Simulation summary

According to r2SCAN, Pd₂Au₈Sn (C2/m, monoclinic) has an electrons per atom (filled shells, Sn 5p) of 2.8 and a band centre from the Fermi level (filled shells, Sn 5p) of -4.55 eV. According to r²SCAN+U, Cs₂U₃PuO₁₂ (R3̄m, rhombohedral) has an electrons per atom (filled shells, Cs 5p) of 6.0, a band centre from the valence band top (filled shells, Cs 5p) of -7.49 eV, an electrons per atom (filled shells, U 6d) of 1.7, a band centre from the valence band top (filled shells, U 6d) of -3.71 eV, an electrons per atom (filled shells, U 5f) of 2.4 and a band centre from the valence band top (filled shells, U 5f) of -2.41 eV. At the r2SCAN level, NiRuAs (F4̄3m, cubic) shows an electrons per atom (filled shells, Ni 3d) of 8.9, a band centre from the Fermi level (filled shells, Ni 3d) of -1.96 eV, an electrons per atom (filled shells, Ru 4d) of 7.4, a band centre from the Fermi level (filled shells, Ru 4d) of -2.47 eV, an electrons per atom (filled shells, As 4s) of 1.5 and a band centre from the Fermi level (filled shells, As 4s) of -12.71 eV. At the r2SCAN level, pre-perovskite PbTiO₃ shows an electrons per atom (filled shells, O 2p) of 4.9 and a band centre from the valence band top (filled shells, O 2p) of -2.46 eV. According to r2SCAN, BaLaSi4N7 (P63mc) has an electrons per atom (filled shells, Ba 5p) of 5.9, a band centre from the valence band top (filled shells, Ba 5p) of -11.73 eV, an electrons per atom (filled shells, La 5d) of 1.4, a band centre from the valence band top (filled shells, La 5d) of -2.96 eV, an electrons per atom (filled shells, La 4f) of 0.3 and a band centre from the valence band top (filled shells, La 4f) of -1.58 eV. At the r2SCAN level, Rh3Zn3Sb (R-3m) shows an electrons per atom (filled shells, Sb 5p) of 3.5 and a band centre from the Fermi level (filled shells, Sb 5p) of -4.91 eV. At the r2SCAN level, La₂Zr₂O₇ (Cmc2₁, orthorhombic) shows an electrons per atom (filled shells, O 2p) of 4.9 and a band centre from the valence band top (filled shells, O 2p) of -1.62 eV. According to r2SCAN, SrPdAl₅ (P4/mmm, tetragonal) has an electrons per atom (filled shells, Pd 4d) of 9.3, a band centre from the Fermi level (filled shells, Pd 4d) of -4.60 eV, an electrons per atom (filled shells, Al 3p) of 2.2 and a band centre from the Fermi level (filled shells, Al 3p) of -2.98 eV.